When AgZn2AlSe4 (space group I-42m) is calculated with r²SCAN, the G-modulus is 24 GPa and the elastic modulus is 63.8 GPa.

When LiLu₂AgMg₈S₁₂ (space group #1) is calculated with Boltzmann equation in r2SCAN, the lattice thermal conductivity anisotropy ratio κ_max/κ_min at room temperature (BTE, r2SCAN) is 1.11, the minimum principal component of κ_ph(300 K) from the BTE at the r²SCAN level is 1.31 W/(m·K), the mean fractional phonon linewidth ⟨Γ/ω⟩ at room temperature from r²SCAN is 3.8 % and the r²SCAN-calculated mean κ_ph at room temperature is 1.38 W/(m·K).

When the (101) surface of TlCdAsSe3 (space group Pmn21) is calculated with r2SCAN+rVV10, the surface energy per unit area is 0.39 J/m².

When Pt₂Au₄Ga (space group #139) is calculated with r²SCAN, the root mean square Fermi velocity is 12.16 10⁵ m/s, the ω_p,a is 7.23 eV, the b-axis plasma energy ħω_p is 7.23 eV and the c-axis plasma energy ħω_p is 8.20 eV.

We ran r2SCAN+rVV10 on BeIn2S4 (space group Fd-3m) and found that its bulk modulus K is 85 GPa.

We ran r²SCAN on pyrochlore gadolinium pyrogermanate and found that its magnetic moment per atom is 0.00 μ_B/atom.

When Ba3Mg6Bi5Sb (space group P-3m1) is calculated with HSE, the calculated direct gap E_g^dir is 1.18 eV.

We ran r2SCAN+U on W3Si2O13 (space group P31m) and found that its formation enthalpy is -2.48 eV per atom.

When YOF (yttrium oxyfluoride) (space group #85) (temperature: 300) is calculated with Boltzmann equation in PET-MAD, on a structure that the potential relaxed and DFT didn't, the MLIP-BTE average phonon linewidth normalized by frequency at room temperature is 8.15 %.

When LiGa2Al (space group P4/mmm) is calculated with r²SCAN, the width of the photon-energy range with indefinite permittivity is 0.00 eV, the metric chroma (C*) is 3, the CIELAB lightness is 92, the a* is -2, the b* value is -3 and the lowest principal plasma energy is 9.52 eV.

When LuYGaSbO₇ (space group #74) (wavelength: 248, thickness: 2000, diameter: 50, bias: 3, gap: HSE06, bands: semilocal) is calculated with AMSET (on r2SCAN's bands), the photodiode electron mobility μ_n is 64.5 cm²/(V s) and the μ_p in the photodiode is 8.7 cm²/(V s).

When K₂Ti₄O₉ (potassium tetratitanate) (space group #15) (temperature: 300) is calculated with Boltzmann equation in r2SCAN+U, the average κ_lat (r2SCAN+U, 300 K) is 1.42 W/(m·K), the lattice thermal conductivity along the least conductive direction at room temperature (BTE, r2SCAN+U) is 0.55 W/(m·K), the ratio of maximum to minimum directional lattice thermal conductivity at room temperature from the Boltzmann transport equation with r2SCAN+U is 3.93, the mean relative phonon linewidth at room temperature (BTE, r2SCAN+U) is 4.20 % and the coherence fraction κ_C/κ_L at room temperature (r2SCAN+U, BTE) is 54.00 %.

We ran r2SCAN+rVV10 on the LaInSb₂(103̄) surface (space group #11) and found that its workfunction is 4.04 eV.

When the (110) surface of Sr2Ir3O8 (space group C2/m) is calculated with r²SCAN, the surface energy per unit area is 0.98 J/m².

We ran HSE on Ti₂PoO₆ (space group #15) (remark: without LO-TO splitting) and found that its top zone-centre optical mode is 734 cm⁻¹.

When ZrNbCu (space group #129) (spin-orbit: if heavy) is calculated with linear response in r2SCAN, the total EPC strength is 0.70.

We ran r²SCAN on the (112) surface of Ti2Ni2Sn (space group P42/mnm) (no spin) and found that its surface energy per unit area is 1.91 J/m².

We ran HSE06 with spin-orbit coupling on In₃AlGeSiAs₄ (space group #8) (donors: 10, acceptors: 10, bias: 0.3) and found that its calculated E_g^dir − E_g is 0.00 eV and its n-side electron DOS mass is 0.17 m_0.

When TiCoB (space group Pnma) is calculated with r²SCAN, the G-modulus is 136.4 GPa and the elastic modulus is 345 GPa.

When MgSi2C2 (space group R-3m) is calculated with r²SCAN, the density is 3.08 g/cm^3, the energy relative to competing phases is 91 meV/atom and the energy of cohesion is 5.40 eV per atom.

We ran r²SCAN on KTa₂Co₂BiSb₂ (space group #156) (temperature: 300) and found that its lattice thermal conductivity along the most conductive direction at room temperature (BTE, r2SCAN) is 5.88 W/(m·K), its average LTC at room temperature excluding isotope scattering, from r2SCAN Boltzmann transport calculations is 4.40 W/(m·K), its four-phonon contribution to the total scattering rate of heat-carrying phonons at room temperature (BTE, r2SCAN) is 7.0 %, its phonon mean-free-path at a normalised accumulated thermal conductivity of 0.5 at room temperature (Peierls–Boltzmann equation, r²SCAN) is 25.5 nm, its lattice thermal conductivity along the a axis at room temperature from the Boltzmann transport equation with r2SCAN is 5.88 W/(m·K) and its r2SCAN lattice thermal conductivity κ_L in the b direction at room temperature from the phonon Boltzmann equation is 5.88 W/(m·K).

When Ni₅O₆ (space group #12) is calculated with r2SCAN+U, the magnetic moment per atom is 0.36 μ_B/atom.

We ran r²SCAN on cubic LiRhO₂ and found that its magnetic moment per atom is 0.00 μ_B/atom.

When the LaFe₃IrSb₁₂(022̄1) surface (space group #148) (without spin polarization) is calculated with r²SCAN (remark: may be polar), the surface energy per unit area is 0.96 J/m².